Computed values

DFT-r2SCAN predicts that an O atom (bonded to 1 In and 2 Zn; 3.37 Å from the defect) at an O vacancy (charge +2; the missing O was bonded to 1 In and 2 Zn; nearest metals In at 2.3 Å, Zn at 2.5 Å, Zn at 2.8 Å, Ga at 3.2 Å and Ga at 3.4 Å) in low-density a-InGaZnO4 (ρ = 4.75 g/cm³) (remark: not checked against measurements; a learned potential made the glass; without the cell's charged background, about 0.2 eV higher per unit of positive charge; with the core hole its sign may differ) has an initial-state O 1s binding-energy shift (relative to its element's mean in the defect-free film) of 0.60 eV and an initial-state O 1s binding-energy shift (relative to the same atom without the defect) of 0.65 eV.